DFT results

Crystal  Symmetry  System  Theory  Result
HgCa₂O₂Br₂  C2/m  -  MACE-MPA-0+D3(BJ) (machine-learned potential)  lowest optical-branch frequency at the BZ center (negative for an imaginary mode) 56.68 cm-1
MoZr₂Ge₂  P4/mbm  -  PET-OMAD-S (machine-learned potential)  lowest optical-branch frequency at the BZ center (negative for an imaginary mode) 94.21 cm-1
CBrAs  R3m  -  rVV10  lowest optical-branch frequency at the BZ center (negative for an imaginary mode) 56.02 cm-1
Ta5NbC3  P31m  -  PET-OMAD-S (machine-learned potential)  lowest optical-branch frequency at the BZ center (negative for an imaginary mode) 122.8 cm-1
C6BrI2N3O6  C2  -  rVV10  lowest optical-branch frequency at the BZ center (negative for an imaginary mode) 24.95 cm-1
PdMoTiSi₃  Amm2  -  MACE-MPA-0 (machine-learned potential)  lowest optical-branch frequency at the BZ center (negative for an imaginary mode) 108.8 cm-1
AlInO₃  R3c  -1.5% (0001) biaxial strain  PBEsol  lowest optical-branch frequency at the BZ center (negative for an imaginary mode) 148.8 cm-1; mean electronic dielectric constant ε∞ 4.191; n∞ (orientational average) 2.047; extraordinary minus ordinary refractive index -0.058
Zn₂WZr₅  I4/mmm  -  PBEsol  lowest optical-branch frequency at the BZ center (negative for an imaginary mode) 73.05 cm-1
CuCo₃LaC  P6/mmm  -  MACE-MPA-0 (machine-learned potential)  lowest optical-branch frequency at the BZ center (negative for an imaginary mode) 48.06 cm-1
ZnMgSe₂  R3m  -  SevenNet-0 (machine-learned potential)  lowest optical-branch frequency at the BZ center (negative for an imaginary mode) 42.77 cm-1
ZrK₂I₄Br₂  I4/m  -  LDA  lowest optical-branch frequency at the BZ center (negative for an imaginary mode) -35.20 cm-1
C8H6N2S6  P21/c  -  r2SCAN+D3(BJ)  lowest optical-branch frequency at the BZ center (negative for an imaginary mode) 22.40 cm-1